Computed values

Calculations on a neutral N vacancy (site 5 of 5) in Hf3Zr3CN5 in Pmm2 (24-atom cell) with TM yield a density of states within about 0.4 eV of the Fermi level of 0.289 states/eV per atom.

With r²SCAN, we obtain for the (100) surface of Ca2GeP2 in Cmc21 (5.7 Å film) a mean distance to the nearest neighbour of 2.534 Å, a distance between the film's outermost nuclei of 4.122 Å and a shortest distance between two atoms of 2.177 Å.

Calculations on Co on the Ir site (site 2 of 3) in Ir2RhW in Amm2, #38 (1 in 16) with HSE06 yield a density of states within about 0.4 eV of the Fermi level of 0.482 states/eV per atom.

With r2SCAN+D3(BJ)-ATM, we obtain for CdInSc2 in C2/m, #12 a density of states within about 0.4 eV of the Fermi level of 0.707 states/eV per atom.

With HISS, we obtain for a thin film exposing the (001) face of OTi3Zn2 (about 8 Å thick (on the ordered crystal's own axes)) (remark: doubtful: this k-mesh is coarse for a metal) a work function of 3.7 eV.

Calculations on DyCuSb2 in P4/nmm with SevenNet-l3i5 (machine-learned potential) (remark: without LO-TO splitting) yield a highest zone-center phonon frequency of 141 cm⁻¹.

With PBEsol, we obtain for the (110) facet of Al2As3Ga in Cmc2_1, #36 (12.0 Å film) a surface energy of 0.7 J/m².

Calculations on a neutral Sb-on-In antisite in InGa3N2Sb2 in R3m (32-atom cell, from the pure elements) with HSE06 (remark: doubtful: it includes the strain energy of another functional's geometry) yield a formation energy of 1.4 eV.